Computed values

α-cristobalite SiO2(101) surface with 4.9 single silanol groups/nm², reaction O-AlEt(OH)* + H2O → O-Al(OH)2* + C2H6 (co-reactant's ligand exchange; following O-H* + AlEt3 → O-AlEt2* + C2H6 and then O-AlEt2* + H2O → O-AlEt(OH)* + C2H6; the grafted Al is bonded to one O and one OH of the surface), A_cell = 1.63 nm² by r2SCAN+rVV10 => d_Al–O (newly formed bond, final state) 1.72 Å, d_H–O (newly formed bond, final state) 0.99 Å
CH3O adsorbed on Co/Si-terminated CoSi2(110), slab cell with a surface area of 1.21 nm² by optB88-vdW//rev-vdW-DF2 (remark: not checked against measurements; the surface itself rearranges; at best metastable in rev-vdW-DF2; lies above a mixture of thinner and denser layers in rev-vdW-DF2; may be far too high, as forms that rebuild the surface were set aside) => ΔEf per adsorbate at θ = 12.4 nm⁻² (ref. CH4(g), H2O(g), H2(g)) 0.84 eV
one magnesium atom on an unsupported, defect-free monolayer of GaS by rev-vdW-DF2 on r2SCAN+rVV10 geometries (remark: not checked against measurements; the highest hop lies on one face, not in the crossing) => energy barrier for passing through the monolayer from the landing site 1.45 eV
gaseous AlMe2(OiPr), name: isopropoxodimethylaluminium (DMAI) by binary-encounter-Bethe (BEB) theory on G0W0 levels//ωB97X-D3(BJ) (remark: not checked against measurements) => σ_ion (total, electron impact, 100 eV) 19.5 Å², σ_ion (total, electron impact, 200 eV) 15.3 Å², σ_ion (total, electron impact, 500 eV) 8.91 Å², σ_ion (total, electron impact, 1000 eV) 5.38 Å²
reaction Ru(CH2CHCH2)2(cod)* → Ru(CH2CHCH2)(CH2CCH2)(cod)* + H* on Ru(0001) precovered with 7.5 O per nm², 1.59 nm² cell, cod: 1,5-cyclooctadiene by r2SCAN+rVV10//rev-vdW-DF2 (remark: the same calculation in rev-vdW-DF2 missed its lab check on clean surfaces' barriers) => ETS − EIS, with the adsorbed reactant as initial state 1.01 eV
single Zr_Al defect in the first atomic layer of NiAl(110) (Al/Ni termination) by r2SCAN+rVV10 on rescaled rev-vdW-DF2 geometries (remark: the same calculation in rev-vdW-DF2 missed its lab check on pure metals) => ΔE_sub (Zr from Zr(s), Al to Al(s)) 0.21 eV, E_segr from a like site at 4.2 Å depth to this site (negative if exothermic) -1.04 eV
SiO2 on (11-20) 4H-SiC, Si atom (bonded to 3 C at 1.86 to 1.97 Å; 1.8 Å from the defect's centre; 7.1 Å into the 4H-SiC from the interface) at a C vacancy (charge 0; 6.9 Å into the 4H-SiC from the interface) in a stack by HSE06 ΔSCF (remark: atoms' shifts narrowly missed their lab check; one small model of the interface; the frozen core made Si's shifts 12% too large in test molecules) => Si 2p core-level shift relative to the mean binding energy inside defect-free 4H-SiC -0.42 eV
the gas-phase oxidative addition Pt(CH3)2(cod) + SiH2Cl2 → Pt(SiH2Cl)(CH3)2(cod)Cl, cod: 1,5-cyclooctadiene by transition-state theory with Eckart tunneling on PW6B95-D3(BJ)//ωB97X-D3(BJ) (remark: the same calculation in ωB97M-V missed its lab check on rates; part of the path wasn't followed, so the barrier may be higher; may be far slower at low pressure) => log10(k∞/cm³ molecule⁻¹ s⁻¹) at 100 °C -26.9, log10(k∞/cm³ molecule⁻¹ s⁻¹) at 200 °C -24.5, log10(k∞/cm³ molecule⁻¹ s⁻¹) at 300 °C -22.8, log10(k∞/cm³ molecule⁻¹ s⁻¹) at 400 °C -21.7
nitrogen outdiffusion at the platinum (111) surface, 10.6 nitrogen adatoms per square nanometer (5 per cell), all left on the surface but the most weakly bound, which reaches its best buried site no deeper than 2.15 Å from its best site 2.15 to 4.3 Å down by RPBE on rescaled rev-vdW-DF2 geometries (remark: not checked against measurements) => ZPE-uncorrected overall barrier 1.72 eV
TiN(111) with NH adsorbed at 100% of the lattice positions that the next N atoms would occupy, O atom (in C9H21O3Ti; bonded to C and Ti; accepting an H bond from N; one of 3 alike) of the adsorbed product of the step N-H* + Ti(OiPr)4 → N-Ti(OiPr)3* + iPrOH, adsorbed at a surface density of 1.08 × 10¹⁴ per cm² by r2SCAN ΔSCF on r2SCAN+rVV10 geometries (remark: not checked against measurements; an idealized termination; the product may have lower forms; the hole is probably overscreened in this small cell) => core-level O 1s binding-energy shift (relative to O bonded to C and Ti in gaseous Ti(OiPr)4, after adding the adsorbate-free surface's work function) -1.83 eV, final-state (screening) part of the O 1s shift (relative to O bonded to C and Ti in gaseous Ti(OiPr)4, after adding the adsorbate-free surface's work function) -1.58 eV
wurtzite ZnO (P63mc), Ir on Zn's site, in its lowest form at each charge by DD-r2SCAN (remark: not checked against measurements) => relaxation volume in charge state +3 with the Fermi level at the valence band maximum 16.8 Å3, relaxation volume at charge +3, Fermi level at the bottom of the conduction band 24.2 Å3, strain derivative of the defect formation energy, dE_f/dε, for biaxial tension in the (001) plane, q = +3, EF at the VBM -261 meV/%, strain sensitivity of the charged-state formation energy at the VBM, q = +3, uniaxial tensile stress along [100], signed per unit tensile strain -71 meV/%
theta-Al2O3, H(i)-Vac(O) complex, charge 0, spin 1/2, on the O site with 3 Al at a mean 1.79 Å, about Cs symmetry, nucleus: Al with 1 H at 1.72 Å and 5 O at 1.85 to 2.01 Å, 3.37 Å from the atom with the most spin by DD-PBE0 on HSE06 geometries (remark: this charge is never the stable one; the isotropic part lacks core polarization) => isotropic hyperfine parameter a for ²⁷Al 234 MHz, ²⁷Al dipolar hyperfine coupling b (A∥ = a_iso + 2b) 14.1 MHz
Ni2Si (Pnma), point defect Cr(Si), chemical potentials bounded by the elemental phases or spontaneous vacancy formation, competing compounds not considered by PBEsol on r2SCAN geometries (remark: not checked against measurements) => dissolution energy of Cr from bulk Cr (Ni-rich) 0.58 eV, dissolution energy of Cr from bulk Cr (Si-rich) 2.45 eV
clean Mo(110), Cl atom (bonded to W) of intact adsorbed WCl5, adsorbed at a surface density of 0.89 × 10¹⁴ per cm² by RPBE ΔSCF on r2SCAN+rVV10 geometries (remark: not checked against measurements; at best metastable, as a reacted form is lower; a charge-transfer final state, so the main line may lie higher) => Cl 2p3/2 binding energy shift relative to Cl bonded to H in gas-phase HCl (work function of the adsorbate-free surface added) -5.55 eV
wet-etch step in which OH⁻(aq) cleaves the Si-Si bond of SiF3-SiF3 (cluster model of Si), plus 3 explicit H2O, etchant conc. 1 M, proceeding associatively by r2SCAN-D4/SMD//B3LYP-D4 (remark: this method missed its lab check) => ΔG‡ at 25 °C (maximum rise in G from the reactants or any prior minimum) 49.1 kJ/mol, base-10 logarithm of the per-bond Eyring rate in s⁻¹ at 25 °C and an etchant concentration of 1 mol L⁻¹ 4.2
4H-SiC, Ge(Si)-C(Si) complex, 4H polytype, charge 0, on the Si site with 4 C at 1.89 to 1.90 Å and the Si site with 4 C at 1.88 to 1.89 Å, atom: C with 4 C at 1.65 to 1.68 Å, part of the defect by HSE06 ΔSCF on r2SCAN geometries (remark: such values missed their lab check) => C 1s binding energy minus its site-averaged value in the defect-free lattice 3.47 eV
clean W(110), one impact of a neutral 25 eV Kr atom, incidence ⊥ surface, top-layer W 0.87 Å off the incident axis, another W 0.84 Å off it at depth 2.1 Å, slab T = 0 K, depth from the top host atom (+ below, − above) by r2SCAN molecular dynamics (remark: one trajectory, not a mean) => instantaneous slab kinetic energy (t = 1.3 fs) 0.00 eV, instantaneous slab kinetic energy (t = 9.8 fs) 0.00 eV, instantaneous slab kinetic energy (t = 18.4 fs) 0.00 eV, instantaneous slab kinetic energy (t = 27 fs) 0.00 eV, instantaneous slab kinetic energy (t = 36.2 fs) 0.20 eV, instantaneous slab kinetic energy (t = 42.9 fs) 2.82 eV
layered hexagonal phase of GaN containing beryllium at 25% and zirconium at 25% of the cation sites, constrained to stay flat, stress-free, Ga24Be12Zr12N48 SQS supercell, one configuration by HSE06 on r2SCAN+rVV10 geometries (remark: not checked against measurements) => valence band top measured from that of the wurtzite phase, using anion alignment 1.00 eV, E_CBM − E_CBM(wurtzite), aligned at the anions -0.22 eV
SiO2/Si(001) stack (structure 3), Si atom (bonded to 1 H at 1.48 Å and 3 Si at 2.34 to 2.35 Å; bonded to the added H; 5.0 Å into the Si from the interface) at a Si vacancy with added 4 H (charge 0; 3.4 Å into the Si from the interface) in a stack by r2SCAN ΔSCF on HSE06 geometries (remark: atoms' shifts narrowly missed their lab check; one small model of the interface; the frozen core made Si's shifts 12% too large in test molecules) => Si 2p core-level shift relative to the mean binding energy inside defect-free Si -0.04 eV
amorphous oxide of In and Ga in the atomic ratio 2:1, H atom (neighbours Ga at 1.59 Å (which has 3 O), In at 2.16 Å (5 O); nearest O at 2.31 and 2.36 Å) at an O vacancy with one H 2.7 Å away (charge 0; as H on metal; the missing O was bonded to 2 In and 2 Ga; the metals nearest to the vacant site are In at 1.9 Å, Ga at 2.1 Å, In at 2.2 Å, Ga at 2.5 Å and Ga at 3.6 Å) by LAK on r2SCAN geometries (remark: a learned potential made the glass; this form is never the stable one in HSE06) => s-channel spin population in the atom's projector augmented-wave sphere 0.019 electrons
reaction H2* → 2 H* on Si-terminated PtSi(011) (axes b < a < c) precovered with 12.7 Pt per nm², slab cell with a surface area of 1.58 nm² by RPBE//rev-vdW-DF2 (remark: the layer has a lower arrangement that the search missed; the surface itself rearranges; counts from the reactant's rearranged layer; the layer is metastable) => transition-state energy referenced to the vapour-phase reactant 0.12 eV
interstitial O in amorphous In-Zn oxide (In:Zn = 2:1), at a site where it rests at charge 0 as a peroxide ion, with O bonded to In at 2.16 Å, In at 2.36 Å, In at 2.43 Å, In at 2.57 Å, and O bonded to In at 2.20 Å, In at 2.31 Å, Fermi level at the conduction band minimum, against ½O2 by DFT-r2SCAN (remark: a learned potential made the glass; not checked against measurements, and a related check on crystals missed; one site in one model; includes a lasting rearrangement of the glass) => E_form, charge state 0 0.75 eV
amorphous oxide of In and Ga in the atomic ratio 1:5, Ga atom (bonded to 4 O; to 5 O without the defect; 2.85 Å from the defect) at interstitial H (charge +1; as a hydroxyl; nearest metals Ga at 2.3 Å, Ga at 2.5 Å, In at 2.8 Å, Ga at 2.8 Å and In at 3.3 Å) by DFT-r2SCAN (remark: such values missed their lab check; a learned potential made the glass; includes a lasting rearrangement of the glass) => C_Q(⁷¹Ga) 27.5 MHz, quadrupole asymmetry parameter η 0.70
180° polarization domain wall on the (010) plane of orthorhombic ZrO2 (space group No. 29, Pca2_1), reversed-tetragonal wall with in-register polar layers (Pbca locally), strained across P by 0% along a and -1.5% along b by HSE06 on r2SCAN+rVV10 geometries (remark: not checked against measurements) => wall energy -21.8 mJ/m²
WS2 (P63/mmc), 2H structure, (10-10)[-12-10] shear strain applied, other strain components free to relax by r2SCAN+rVV10 (remark: past the first instability in r2SCAN+rVV10) => effective elastic constant of the slowest sound wave at shear strain γ = 14% -0.2 GPa, effective elastic constant of the slowest sound wave at shear strain γ = 17.5% -4.1 GPa, effective elastic constant of the slowest sound wave at shear strain γ = 21% -8.4 GPa
amorphous oxide of In and Zn in the atomic ratio 1:5, O atom (bonded to 1 In and 3 Zn; 2.57 Å from the defect) at an O vacancy (charge +2; the missing O was bonded to 4 Zn; nearest metals Zn at 1.7 Å, Zn at 2.4 Å, Zn at 2.7 Å, Zn at 2.9 Å and In at 3.1 Å) by LAK on r2SCAN geometries (remark: such values missed their lab check; a learned potential made the glass; includes a lasting rearrangement of the glass; the sign means little, as η is near 1) => ¹⁷O quadrupole coupling C_Q (eQV_zz/h) -1.90 MHz
monoclinic Ga2O3, Zn(Ga)-N(O) complex, charge +3, at a 4-fold site of Ga and a 3-fold site of O, C1 but nearly Cs symmetry, local vibrational mode: the highest of 2 by RPBE at r2SCAN's lattice (remark: its lab check passed, but had no case like this) => harmonic frequency ω 984 cm^-1
gas-phase reaction of RuCl2(CO)2 with CH4 giving the oxidative-addition product RuH(CH3)Cl2(CO)2 by CCSD(T)//ωB97X-D3(BJ) (remark: the same calculation in ωB97M-V missed its lab check on transition metals' reaction enthalpies; a species has a lower, rearranged form) => heat of reaction ΔH at 298 K 61.3 kJ/mol
NbB2 (P6/mmm), point defect Ni(B) by PBEsol on r2SCAN geometries (remark: not checked against measurements) => dissolution energy of Ni with elemental bulk Ni and B as reference states 0.03 eV
otherwise H-passivated (110) surface of Si, band of the Si-H stretch of SiH bonded to two Cl and Ge (one mode per cell) at the reacting site after the step SiHCl3(g) → SiHCl2* + Cl* (at two bonded surface atoms (bare Ge and bare Ge)), 1.3 nm² per periodic cell by DFT-PBEsol (remark: the product may have lower forms) => harmonic frequency ω 2166 cm^-1
fluorinated hexagonal La2O3(0001), with 15.0 F per nm², band of the antisymmetric La-F stretch of F bonded to three La (mixed with the antisymmetric La-F stretch of F bonded to four La; La-F stretch of F bonded to three La; 4 modes per cell), 1.2 nm² cell by DFT-PBEsol (remark: not checked against measurements; one of several forms of this termination; less sure, as it couples to atoms that were held) => infrared band strength per cell for out-of-plane polarisation 4.6 km/mol
amorphous In-Ga-Zn oxide (In:Ga:Zn = 1:3:6), Zn atom (bonded to 4 O at 1.93 to 2.07 Å), defect-free, quenched sample 6 by DFT-r2SCAN (remark: such values missed their lab check; a learned potential made the glass; the sign means little, as η is near 1) => ⁶⁷Zn quadrupolar coupling constant C_Q 17.9 MHz, quadrupole asymmetry parameter η 0.97